DFT results

DFT-PBEsol run on Zr5Si3N (P-31m) finished: N(E) within ~0.4 eV of EF = 0.443 states/eV per atom
vdW-DF-cx run on WC-type NbN, Mo_Nb defect, with 12.5% molybdenum finished: N(E) within ~0.4 eV of EF = 0.172 states/eV per atom
DFT-PBEsol run on Hf₂NiCu₃Al₂ (P3m1, trigonal), Zr_Hf defect (14-fold site), 1/8 substitution finished: N(E) within ~0.4 eV of EF = 0.439 states/eV per atom
DFT-HSE06 run on Ta₂CoSi₂ (C2/m, monoclinic), Ni_Co defect, 1/6 substitution finished: N(E) within ~0.4 eV of EF = 0.313 states/eV per atom
HISS run on L12 PtCu₃, Mo_Pt defect, 1/8 substitution finished: N(E) within ~0.4 eV of EF = 0.315 states/eV per atom
r2SCAN+SOC run on rock-salt TiC (Fm-3m), Re substituting for Ti, 6.25% Re finished: N(E) within ~0.4 eV of EF = 0.251 states/eV per atom
MS0 run on SrMgPdZn (R3m, rhombohedral), Ca_Sr defect, 1/13 substitution finished: N(E) within ~0.4 eV of EF = 0.476 states/eV per atom
DFT-r2SCAN run on TaPdZn₂ (P4/mmm, tetragonal), Pd_Ta (q = 0) defect, 32-atom simulation cell finished: N(E) within ~0.4 eV of EF = 0.448 states/eV per atom
DFT-HSE06 run on filled skutterudite SrPt₄Ge₁₂, Si_Ge defect, 1/24 substitution finished: N(E) within ~0.4 eV of EF = 0.400 states/eV per atom
r2SCAN+rVV10 run on beta-NiMn, Fe_Mn defect, 1/16 substitution finished: N(E) within ~0.4 eV of EF = 0.580 states/eV per atom, spin polarization P close to the Fermi level = -47.03 %, cell spin magnetic moment = 75.23 μB, maximum local spin moment = 3.851 μB
r2SCAN+SOC run on TaWGeSi₃ (P4mm, tetragonal), Zr_W defect, 1/4 substitution finished: N(E) within ~0.4 eV of EF = 0.250 states/eV per atom
MS1 run on A15 Cr₃Ir, Sn_Ir defect, with 25% tin finished: N(E) within ~0.4 eV of EF = 1.104 states/eV per atom